Simulation summary

compound; symmetry; system; theory; result
V₂SiO₅; P1̄; temperature: 300; Boltzmann equation in r2SCAN; "mean relative phonon linewidth at room temperature (r2SCAN) 0.9 %; relative coherence contribution to the lattice thermal conductivity at room temperature (BTE, r2SCAN) 3.85 %"
Cu₃AsSe₂S₂; Pmn2₁; temperature: 300; Boltzmann equation in r2SCAN; "mean relative phonon linewidth at room temperature (r2SCAN) 3.2 %; relative coherence contribution to the lattice thermal conductivity at room temperature (BTE, r2SCAN) 3.28 %"
LiSbTeO₆; P3̄1c; -; Boltzmann equation in r2SCAN; mean relative phonon linewidth at room temperature (r2SCAN) 12.8 %
BaCu₂Te₂; Pnma; -; Boltzmann equation in r2SCAN; mean relative phonon linewidth at room temperature (r2SCAN) 12.3 %